Calculated properties

| compound | symmetry | theory | result |
|---|---|---|---|
| TiZrS₄ | P1̄, No. 2 | PET-OMAD-S (machine-learned potential) | highest Γ-point phonon frequency of the simulation cell 397.2 cm⁻¹; energy relative to the composition-weighted average of TiS₂ and ZrS₂ in their P21/c forms 13.19 meV per atom |
| Pb₂Sn₂S₃Se | Cm, No. 8 | PET-OMat-S (machine-learned potential) | highest Γ-point phonon frequency of the simulation cell 208.3 cm⁻¹ |
| TiCoNiZn | F222 | PBEsol | highest Γ-point phonon frequency of the simulation cell 311.9 cm⁻¹ |
| HgCuTi₂ | P4/mmm, No. 123 | HSE06 | highest Γ-point phonon frequency of the simulation cell 289.9 cm⁻¹ |